{"formula": "Si2Ge3C3", "sg": "#160", "xc": "SCAN", "mixing enthalpy with respect to P-43m Si5C3 and P-43m Ge5C3 [meV atom⁻¹]": 47.66}
{"formula": "SiGe4C3", "sg": "#215", "xc": "WC", "remark": "doubtful: it includes the strain energy of another functional's geometry", "mixing enthalpy with respect to P-43m Si5C3 and P-43m Ge5C3 [meV atom⁻¹]": 55.80}